AlCoNi (space group I4mm, #107) / PET-OMat-S (machine-learned potential) / wavenumber of the lowest-lying optical phonon at the Brillouin zone centre (negative if imaginary): 202.9 cm^-1
Al4Co2PtRu (space group Cmmm, #65) / DFT-LDA / wavenumber of the lowest-lying optical phonon at the Brillouin zone centre (negative if imaginary): 120.2 cm^-1
AsBGaP (space group R3m, #160), +1.5% uniaxial strain along [1-100], other dimensions held / DFT-LDA / wavenumber of the lowest-lying optical phonon at the Brillouin zone centre (negative if imaginary): 100.5 cm^-1
Al3P2Sb (space group P3m1, #156), on the lattice of Ga3P2Sb / DFT (PBE) / wavenumber of the lowest-lying optical phonon at the Brillouin zone centre (negative if imaginary): 61.90 cm^-1
Mo3N4V (space group P-3m1, #164) / PET-OMat-S (machine-learned potential) / wavenumber of the lowest-lying optical phonon at the Brillouin zone centre (negative if imaginary): 125.7 cm^-1
Al2AsSb (space group P3m1, #156) / PET-OMat-S (machine-learned potential) / wavenumber of the lowest-lying optical phonon at the Brillouin zone centre (negative if imaginary): 58.70 cm^-1
AlAsBN (space group P-6m2, #187) / PBE+D3(BJ) / wavenumber of the lowest-lying optical phonon at the Brillouin zone centre (negative if imaginary): -69.06 cm^-1
AgLi2Sb (space group Cmcm, #63), +2.4% biaxial strain in the (001) plane / PET-MAD-S 1.6 (machine-learned potential) / wavenumber of the lowest-lying optical phonon at the Brillouin zone centre (negative if imaginary): 39.39 cm^-1
Al3In4P7 (space group R3m, #160) / GFN1-xTB (tight binding) / wavenumber of the lowest-lying optical phonon at the Brillouin zone centre (negative if imaginary): 29.38 cm^-1
Ag3AuGaIn3 (space group Amm2, #38) / AM05 / wavenumber of the lowest-lying optical phonon at the Brillouin zone centre (negative if imaginary): 44.39 cm^-1
hexagonal CsMgCl3 (space group P63/mmc), -2.4% biaxial strain in the (0001) plane / DFT (PBE) / wavenumber of the lowest-lying optical phonon at the Brillouin zone centre (negative if imaginary): 32.99 cm^-1 / mean high-frequency relative permittivity: 2.708
Hg3ZnTe4 (space group P-4m2), +2.4% biaxial strain in the (001) plane / DFT-LDA / wavenumber of the lowest-lying optical phonon at the Brillouin zone centre (negative if imaginary): 21.47 cm^-1